tetragonal CaNi₂Ge₂ (space group I4/mmm, tetragonal) by r2SCAN -> mass per unit volume 6.15 g/cm^3, formation energy ΔEcp relative to the most competing phases -43 meV per atom, atomization energy per atom 4.39 eV/atom, N(EF) 0.58 per eV per atom
ZrNI (space group R-3m) by r2SCAN+D4 -> mass per unit volume 6.02 g/cm^3, formation energy ΔEcp relative to the most competing phases 25 meV per atom; vs lab value: ZrNI (FeOCl type, Pmmn): density = 5.31 g/cm³ (X-ray density, X-ray powder diffraction)